DFT results

Task: estimate the transition-state theory on rev-vdW-DF2//r²SCAN+rVV10 result for the reaction Ga(CH3)3(g) + H* → Ga(CH3)2* + CH4(g) (exchange with a surface group; the two bonds swap partners) at a surface Si atom on H/Si(001)-(2×1) surface (2.36 nm² cell) (remark: not checked against measurements).
Answer: log10 of the rate constant of crossing the barrier in s⁻¹ (from the adsorbed state, 800 °C) 7.3 and log10 of the rate constant of crossing the barrier in s⁻¹ (from the adsorbed state, 1000 °C) 8.0